A neutral Mo vacancy (next to 8 Mo) in Ta3Mo5 (Im-3m) (32-atom cell) was studied in hybrid DFT (HSE06), where its density of states within about 0.4 eV of the Fermi level equals 0.563 states/eV per atom.
V6Ir3Rh (Amm2) was studied in MACE-MPA-0 (machine-learned potential), where its transverse speed of sound in a polycrystal equals 2.390 km/s and its elastic Debye temperature equals 335.7 K.